{"formula": "monoclinic ZrO2(-111) hydroxylated to 4.5 bridged OH groups/nm²", "case": "surface Zr atom (bonded to 6 O, and to O of the adsorbate; 1.5 Å below the adsorbate-free surface's top heavy atom; one of 2 alike) beside reacted hexafluoroacetylacetone (enol) (split into C5HF6O2 (on Zr) and H (on O)), surface coverage 0.75 nm⁻²", "xc": "r2SCAN on r2SCAN+rVV10 geometries", "remark": "other products may be lower", "Bader charge of Zr (ground state) [e]": 2.67, "Bader charge of Zr (with the core hole, counting its charge) [e]": 2.72, "range of the initial-state Zr 3d5/2 shifts over the like atoms (highest less lowest) [eV]": 0.09}